DFT (PBEsol) run on NbPd2 [I4/mmm], (110) surface, 9.4 Å film finished: vacuum work function = 4.81 eV
BEEF-vdW run on tetragonal ScNb2Si2 [P4/mbm], (100) face, 10.3 Å film finished: vacuum work function = 4.09 eV
DFT-LDA run on Mg8La [I4/mmm], (110) surface, 13.6 Å film finished: vacuum work function = 3.52 eV
DFT (PBEsol) run on Ti3Ge2 [P4/mbm], (100) surface, 10.1 Å film finished: vacuum work function = 3.96 eV
HISS run on orthorhombic La2RhSn4 [Amm2], (010) face, 11.5 Å film (remark: doubtful: the cell's symmetry or starting geometry may have kept it from a lower structure) finished: vacuum work function = 3.77 eV
HSE06 hybrid DFT run on Mg2Pd4AuBi [R-3m], (11-20) surface, 11.3 Å film finished: vacuum work function = 4.31 eV
rev-vdW-DF2 run on monoclinic ZrSnS2Se2 [Cm], 2D slab, 1 layer (remark: doubtful) finished: vacuum work function = 6.25 eV
r2SCAN+SOC run on orthorhombic TaNb2 [Cmmm], (010) face, 6.9 Å film finished: vacuum work function = 4.78 eV
WC run on monoclinic Ag8Cu [C2/m], (001) face, 10.7 Å film finished: vacuum work function = 4.18 eV
BEEF-vdW run on rhombohedral CoCuSn6 [R-3], (10-10) face, 5.3 Å film finished: vacuum work function = 4.64 eV
HSE06 hybrid DFT run on tetragonal Ta2Nb5 [I4/mmm], (110) face, 11.6 Å film finished: vacuum work function = 4.76 eV
BEEF-vdW run on orthorhombic Ba2Cu3O5 [Immm], (010) face, 5.9 Å film finished: vacuum work function = 4.08 eV
MVS run on trigonal In2Sn7 [P-31m], (10-11) face, 8.5 Å film finished: vacuum work function = 4.04 eV
DFT (PBEsol) run on tetragonal Ba2O [P4/nmm], (100) face, 7.6 Å film finished: vacuum work function = 2.08 eV
r2SCAN+rVV10 run on tetragonal FePd8 [I4/mmm], (100) face, 8.2 Å film finished: vacuum work function = 4.66 eV
r2SCAN+SOC run on tetragonal AuZn2Ga [P4/mmm], (110) face, 12.3 Å film finished: vacuum work function = 4.36 eV
DFT (PBEsol) run on ZrNbN [P4/nmm], (100) surface, 9.9 Å film finished: vacuum work function = 3.34 eV
DFT (PBEsol) run on tetragonal La2Y2Ge2O [I4/mmm], (100) face, 4.5 Å film finished: vacuum work function = 2.90 eV
DFT-LDA run on orthorhombic ScAlGe [Cmcm], (010) face, 19.6 Å film finished: vacuum work function = 3.20 eV
HSE06 hybrid DFT run on trigonal Ti6N2O [P-31m], (10-10) face, 8.9 Å film finished: vacuum work function = 2.94 eV
DFT (PBEsol) run on orthorhombic SnGe [Pmma], (001) face, 12.3 Å film, hydrogen-capped finished: vacuum work function = 4.50 eV
HSE06 hybrid DFT run on hexagonal Zr4InGeN2 [P-6m2], (11-20) face, 4.9 Å film finished: vacuum work function = 3.27 eV
r2SCAN meta-GGA run on hexagonal Y3RhPd2Sn3 [P-62m], (10-10) face, 13.0 Å film finished: vacuum work function = 3.18 eV
r2SCAN meta-GGA run on hexagonal YScIr [P-62m], (10-10) face, 6.1 Å film finished: vacuum work function = 3.04 eV